Computed values

Task: estimate the r²SCAN with semicore states result for a Ga atom (bonded to 5 O at 1.85 to 2.03 Å) in a-GaZnO (Ga:Zn = 1:1) (non-defective cell, melt-quench realization 5) (remark: such values missed their lab check; a learned potential made the glass).
Answer: ⁷¹Ga quadrupole coupling constant (C_Q) -16.1 MHz

Task: estimate the r²SCAN ΔSCF result for the nearest metal to an H on metal at an O vacancy holding two H (charge +2) in amorphous indium gallium zinc oxide with an atomic ratio of In:Ga:Zn = 5:1:3 (remark: not checked against measurements; a learned potential made the glass; some sites include a lasting rearrangement of the glass).
Answer: In 3d XPS BE shift variability between sites where the probed atom is In (1 SD, n = 5) 0.27 eV

Task: estimate the r²SCAN with semicore states result for an O atom (bonded to 1 In and 2 Ga at 1.91 to 2.11 Å) in amorphous In-Ga oxide (In:Ga = 1:2) (defect-free, quenched sample 7) (remark: such values missed their lab check; a learned potential made the glass).
Answer: C_Q (e²qQ/h) of ¹⁷O 4.45 MHz

Task: estimate the DFT (r2SCAN) result for an O atom (bonded to 2 Ga and 1 Zn; 3.40 Å from the defect) at an O vacancy (charge +2; the missing O was bonded to 2 In and 1 Ga; nearest metals Ga at 2.4 Å, In at 2.4 Å, In at 2.4 Å, Zn at 3.0 Å and In at 3.6 Å) in amorphous indium gallium zinc oxide with an atomic ratio of In:Ga:Zn = 1:2:1 (remark: not checked against measurements; a learned potential made the glass; without the cell's charged background, about 0.2 eV higher per unit of positive charge; with the core hole its sign may differ).
Answer: initial-state contribution to the O 1s binding energy shift from the average over O atoms in the defect-free film 0.31 eV and initial-state O 1s core-level shift (CLS) from the same atom's binding energy in the pristine structure 0.09 eV

Task: estimate the ωB97M-V//ωB97X-D3(BJ) result for the gas-phase dissociation Mg(EtCp)F → MgF + EtCp (remark: not checked against measurements).
Answer: dissociation energy at 0 K 3.49 eV

Q: What does r²SCAN+rVV10 give for a shorted ZrO₂-based FeCAP (Pca21 phase, (111) orientation) with Ag(111) electrodes (sharp-interface monodomain model, 6 cation planes, fcc Ag strained to the film's in-plane cell, cubic fluorite reference for P) (remark: not checked against measurements; the electrode is strained by up to 6.2%)?
A: The P_z(mid-film structure) − P_z(cubic fluorite) at zero field is 26.0 μC cm⁻², the electric displacement field at the center of the film is 24.5 μC cm⁻² and the out-of-plane strain ε_zz in the middle of the film (vs. bulk at the same in-plane lattice constants) is 0.2 %.

Task: estimate the r²SCAN+rVV10 result for the band of the antisymmetric Hf-Cl stretch of Cl bonded to Hf (one mode per cell) at the reacting site after the step Y-O-H* + HfCl4 → Y-O-HfCl3* + HCl (earlier: YCp3 binds at O-H and loses Cp as CpH, then H2O replaces the grafted group's Cp with OH, releasing CpH (twice)) on hydroxylated α-cristobalite SiO₂(101) (single silanols, 4.9 OH/nm²) (1.6 nm² per periodic cell) (remark: one OH had gained or lost an atom beforehand, which the equation doesn't show; the product may have lower forms; less sure, as it couples to atoms that were held).
Answer: relative contribution of the named vibration to the band 72 %

Q: What does DFT (r2SCAN) give for Clᵢ migration in tetragonal titanium aluminide [P4/mmm] (rate-limiting saddle for three-dimensional diffusion, Cl bonded to 3 Al and 3 Ti, with host Al and Ti atoms pushed off their ideal sites) (remark: run without spin, though r2SCAN would give the crystal moments; rough, from a coarse k-mesh)?
A: The relaxation volume ΔV_rel is 23.6 Å3.

Q: What does hybrid DFT (HSE06) give for the Ce_Sr defect in Aurivillius-phase strontium bismuth tantalate [Cmc2₁] (remark: not checked against measurements)?
A: The ZPL energy for electron capture by the +2 charge state is 2.14 eV, the relaxation energy for electron capture in charge state +2 is 1.13 eV, the average vibrational quantum for electron capture by a centre of charge +2 is 65 meV, the lower bound on the electron–phonon coupling strength (Huang–Rhys S) for electron capture at defect charge +2 is 17.4, the classical CC-diagram barrier to nonradiative electron trapping by a defect of charge +2 is 0.23 eV and the PL peak position for radiative electron capture by the +2 charge state is 1.01 eV.

When Ga2O3 (C2/m) is measured, the defect level below the conduction band is 2.25 eV (single crystal, for Ir, deep donor, Ir3+/Ir4+, Ga(II) site, optical threshold, photoinduced IR absorption).
Task: estimate the DFT (r2SCAN) result for the Ir_Ga defect in beta-gallium(III) oxide (Ga site with O coordination number 6 and average bond distance 2.00 Å, supercell moment 1 μB for charge +1, 0 μB for charge 0) (remark: this method missed its lab check).
Answer: charge-state transition level (+/0) referenced to the VBM 1.65 eV and charge-state transition level (+/0) under the CBM 1.37 eV

Task: estimate the optB88-vdW//rev-vdW-DF2 result for the elementary step SiCl₃I* → SiCl₃* + I* at the Co/Si-terminated (110) surface of CoSi₂ (remark: not checked against measurements).
Answer: energy change of the surface reaction, each species adsorbed on its own -1.16 eV

Q: What does hybrid DFT (HSE06) give for an added P atom (bonded to 3 C at 1.89 to 1.92 Å; 0.5 Å into the 4H-SiC from the interface at the Si face (0001) of 4H-SiC) at a Si dangling bond (backed by three C) with P in place of the Si (charge 0; 0.5 Å into the 4H-SiC from the interface at the Si face (0001) of 4H-SiC) in a stack of SiO₂/4H-SiC (polar faces, model 3) (remark: one small model of the interface)?
A: The IAO atomic charge of phosphorus in the electronic ground state is 0.53 e.

Task: estimate the r²SCAN+rVV10 result for the etch step *AlCl + HF(g) → *AlCl-F + H (on 1 O) (HF splitting its H-F bond) on chlorinated α-Al2O3(0001), with 5.1 terminal Cl and 5.1 bridging OH per nm² (1.37 nm² cell) (remark: the saddle may be that of another motion).
Answer: zero-point vibrational energy (ZPVE) correction to the barrier height from the adsorbed state -0.01 eV and transition-state ZPVE relative to that of the separated reactants 0.05 eV

Q: What does hybrid DFT (HSE06) give for the As_Zn defect in B4 zinc oxide (N↑ − N↓ equivalent to 0 μB at q = +3 and 1 μB at q = +2) (remark: one charge is never the lowest (negative U); such energies were too low in their lab check)?
A: The vertical defect-to-conduction-band transition energy, initial charge +2 is 1.89 eV and the vertical transition energy for radiative hole capture, initial charge state +2 is 0.65 eV.

Task: estimate the harmonic transition-state theory on rev-vdW-DF2 result for the Langmuir–Hinshelwood step RuCl₂(CO)₃* + Si(CH₃)₃* → RuCl(CO)₃* + SiCl(CH₃)₃* on Ru(0001) (remark: this method missed its lab check on barriers; a ligand is bound by another atom than usual; an earlier saddle may be higher).
Answer: log10 of the reverse rate constant in s⁻¹ at 300 °C, per site at unit coverages 2.5

Q: What does PBEsol on r²SCAN geometries give for Mn migration by the vacancy mechanism in IrAl [Pm-3m] (on Al's site, paired with a vacancy of Al) (remark: not checked against measurements)?
A: The impurity–vacancy binding energy (positive if attractive) is -0.12 eV.